DFT results

Ag, Mn_Ag center by DFT-PBEsol => local moment on the solute 4.0 μB, change in the total moment from the defect 4.2 μB
bcc Fe (Im-3m, #229), Sn_Fe center by DFT-PBEsol => local moment on the solute 0.0 μB, change in the total moment from the defect -3.3 μB
face-centered cubic Co, Li_Co center by DFT-PBEsol => local moment on the solute 0.0 μB, change in the total moment from the defect -2.0 μB
Mo, Mn_Mo center by DFT-PBEsol => local moment on the solute 2.2 μB, change in the total moment from the defect 2.3 μB
W (Im-3m), Co on W's site next to a vacancy of W, in the lowest form on its migration path by DFT-PBEsol => local moment on the solute 1.2 μB, change in the total moment from the defect 1.4 μB
Au, Ti_Au center by DFT-PBEsol => local moment on the solute 0.0 μB, change in the total moment from the defect 0.0 μB
α-Ti, Co_Ti center by DFT-r2SCAN => local moment on the solute 1.6 μB, change in the total moment from the defect 2.0 μB
Rh (Fm-3m), Ni on Rh's site next to a vacancy of Rh, in the lowest form on its migration path by DFT-PBEsol => local moment on the solute 0.0 μB, change in the total moment from the defect 0.0 μB
fcc Ir (Fm-3m), Mn on Ir's site next to a vacancy of Ir, in the lowest form on its migration path by RPBE => local moment on the solute 3.0 μB, change in the total moment from the defect 2.3 μB
Ni, Au_Ni center by RPBE => local moment on the solute 0.0 μB, change in the total moment from the defect -1.0 μB
orthorhombic NiSi (Pnma, #62), Cr_Ni–V_Ni, in the lowest form on its migration path by RPBE (remark: not checked against measurements) => local moment on the solute 1.0 μB, change in the total moment from the defect 1.1 μB
Al, complex of a substitutional vanadium dopant and a lattice vacancy, in the lowest form on its migration path by DFT-PBEsol => local moment on the solute 0.0 μB, change in the total moment from the defect 0.0 μB
Cu, substitutional vanadium dopant by RPBE => local moment on the solute 2.0 μB, change in the total moment from the defect 2.8 μB